Calculated properties

When a (100) slab of Pb₇S₆Se [C2/m] (8.6-Å-thick slab) is calculated with PBEsol (remark: doubtful: it includes the strain energy of another functional's geometry), the E_surf is 0.47 J/m2.
We ran PET-OMAD-S (machine-learned potential) on a (11-20) slab of SnGeSeTe [R3m] (6.3-Å-thick slab) and found that its E_surf is 0.49 J/m2.
We ran PET-MAD-S 1.6 (machine-learned potential) on a (010) slab of Ga₅P₂As₂Sb [Cm] (8.0-Å-thick slab) and found that its E_surf is 0.67 J/m2.
When a (110) slab of GeSiO₄ [C222₁] (10.2-Å-thick slab) is calculated with PET-MAD-S 1.6 (machine-learned potential), the E_surf is 1.24 J/m2.
We ran PBE on the (311) surface of fluorite-type CoSi2 [Fm-3m] (8.0 Å film) (remark: doubtful: it includes the strain energy of another functional's geometry) and found that its E_surf is 2.00 J/m2.
When a (100) slab of orthorhombic CuSe₂ (12.7-Å-thick slab) is calculated with r²SCAN (remark: doubtful: it includes the strain energy of another functional's geometry), the E_surf is 0.48 J/m2.
When a (110) slab of GaP (15.6-Å-thick slab) is calculated with r2SCAN+rVV10, the E_surf is 1.06 J/m2. Measurements on the (110) surface of GaP (F-43m) find a surface energy of 1.5 J/m² (single crystal, (110) face, indentation bend fracture).
When a (100) slab of monoclinic Ga₂O₃ (12.1-Å-thick slab) is calculated with PBE, the E_surf is 0.47 J/m2.